First-principles data

Within r²SCAN+rVV10, the neutral Pb(Br) defect (site 2 of 3) in Pb2SnBr6 (R-3m) (calculated in a cell of 36 atoms) is found to have a cell spin magnetic moment of 3 Bohr magnetons. A (001)-oriented surface of Sc2TaNbGe2 (P-4m2) (slab thickness = 14.7 Å) was studied in vdW-DF-C09, where its work function Φ equals 2.25 eV. The Sb(S) defect (site 2 of 5) in CdZn7S5Se3 (P3m1) (1 of 15 replaced) was studied in OFR2 (remark: doubtful: the moment doesn't fit the electron count, so bands are partly filled on this k-mesh), where its cell spin magnetic moment equals 0.750 Bohr magnetons and its largest on-site spin moment equals 0.177 Bohr magnetons. Zr8In4Al3Ga (I4/mmm) was studied in DFT-r2SCAN, where its volume per atom equals 20.5 Å^3/atom. Within DFT-PBEsol, a (101)-oriented surface of Ag6Al (I4/mmm) (slab thickness = 8.7 Å) is found to have a work function Φ of 4.30 eV. SrLaAgSe3 (P21/m) was studied in DFT-PBEsol, where its harmonic average of the effective mass of holes over crystal directions equals 0.440 mₑ. Ca2Cu3AlGe4 (P-4m2) was studied in HLE17, where its density of states within about 0.4 eV of the Fermi energy equals 0.308 states/eV per atom. A (10-10)-oriented surface of SrPt3Si2 (P63/mmc) (slab thickness = 10.9 Å) was studied in r²SCAN+SOC, where its work function Φ equals 4.27 eV. Ti2Nb2Mo2CoCu (P-4m2) was studied in DFT-HSE06, where its magnetic moment per atom equals 0.16 μB/atom. Within r²SCAN+SOC, AgAl5 (P-3m1) is found to have a density of states within about 0.2 eV of the Fermi energy of 0.361 states/eV per atom. The neutral V(Cu) defect in CuIn2Se3Cl (P1) (calculated in a cell of 35 atoms) was studied in DFT-r2SCAN, where its mean outward NN displacement Δr around the defect equals -0.104 Å and its largest atomic shift in the host crystal equals 0.187 Å. MgPt2Ga (P63/mmc) was studied in DFT-PBEsol, where its second-order elastic constant C33 equals 193.2 GPa, its second-order elastic constant C44 equals 42.70 GPa, its ν (Hill average) equals 0.357, its polycrystalline longitudinal sound velocity equals 4.134 km s⁻¹, its vt (polycrystal) equals 1.952 km s⁻¹ and its ΘD (elastic) equals 257.2 K. Within HSE12, the neutral V(Te) defect (next to 2 Ge and 3 Sb) in ScGeSbTe4 (P1) (calculated in a cell of 28 atoms) is found to have a calculated largest Eg near the Fermi energy of 0.556 eV and a calculated gap between the highest occupied and lowest unoccupied levels of 0.556 eV. Within DFT-r2SCAN, Nb6VPd (I4/mmm) is found to have an a-axis lattice constant of 4.605 Å and a c-axis lattice parameter of 12.89 Å. In the lab, PbI2 (trigonal, P-3m1) shows a formation enthalpy of -175.5 kJ/mol (298 K). Within DFT-HSE06, 14H-PbI2 (P3m1) (remark: doubtful: it includes the strain energy of another functional's geometry) is found to have a ΔHf of -0.80 eV atom⁻¹. Within mBEEF, Zr substituting for Sb (6-fold site) in Sb4Te3 (R-3m) (1 in 16) is found to have a calculated gap between the highest occupied and lowest unoccupied levels of 0.000 eV. A neutral C interstitial in V15Rh (Pm-3m) (32-atom cell) was studied in HISS, where its density of states within about 0.4 eV of the Fermi energy equals 0.877 states/eV per atom. A film, in (001) orientation, of Cu2Al (film thickness ca. 8 Å, {0001} surface in the underlying hexagonal setting, Sn substitution at the outermost Al positions) was studied in TM, where its density of states within about 0.2 eV of the Fermi energy equals 0.366 states/eV per atom. Within HISS, a (001)-oriented surface of PbSn2S2Se (Cmc21) (slab thickness = 8.8 Å) is found to have a valence band maximum below the vacuum level of 5.06 eV. A (100)-oriented surface of U2Pt2In (P4/mbm) (slab thickness = 11.5 Å) was studied in PBEsol+D3(BJ)-ATM (remark: not the ground state), where its specific surface energy equals 2.48 J/m^2. The Cd(Zr) defect in orthorhombic perovskite CaZrO3 (1 of 8 replaced) was studied in MACE-MPA-0 (machine-learned potential), where its substitution energy equals 9.07 eV. Within DFT-r2SCAN, the (11-20) surface of CdInSbS (R3m) (4.4 Å film) is found to have an E_vac − E_CBM of 3.29 eV. Within vdW-DF-cx, the As(Ni) defect in β1-Ni3Si (1 of 24 replaced) is found to have a density of states within about 0.4 eV of the Fermi energy of 0.582 states/eV per atom. A (100)-oriented surface of SrLa5Ag6 (Cmmm) (slab thickness = 8.0 Å) was studied in HSE12s (remark: doubtful: it includes the strain energy of another functional's geometry), where its specific surface energy equals 0.74 J/m^2.